First-principles data

W incorporated on the Ge sublattice (WGe) in rutile GeO2 (charge +1, spin 1/2, about D2h symmetry, nucleus: W with 6 O at 1.92 to 1.94 Å, part of the defect and with the most spin) was studied in HSE06 hybrid DFT (remark: transition-metal guests' couplings missed their lab check; much of the isotropic part may be the PAW potential's error; the PAW potential made test molecules' isotropic parts too large; the orbital term is left out, and may be large; the isotropic part lacks core polarization; in a test radical the isotropic part was over 25% off the all-electron value), where its principal ¹⁸³W hyperfine value (smallest in size) equals -51.8 MHz, its principal ¹⁸³W hyperfine value (middle in size) equals -57.9 MHz and its principal ¹⁸³W hyperfine value (largest in size) equals -156 MHz.